Calculated properties

Ba2InO3Cl in P4/nmm, #129
functional: an independent-particle absorption spectrum (r²SCAN, shifted to G0W0's gap)
birefringence (λ = 285 nm): 0.013
285 nm refractive index: 2.11
computed absorption onset relative to the band gap: 0.69 eV